First-principles data

Lu2CoAl3 (space group P63/mmc) was studied in DFT (r2SCAN), where its magnetic moment equals 0.00 μB per atom.
CuIn2PSe2 (space group I-4m2) was studied in r2SCAN+rVV10, where its magnetic moment equals 0.00 μB per atom.
Hf3ZrN (space group Pmn21) was studied in DFT (r2SCAN), where its magnetic moment equals 0.00 μB per atom.
Within DFT (r2SCAN), CaHf3N4 (space group R-3m) is found to have a magnetic moment of 0.00 μB per atom.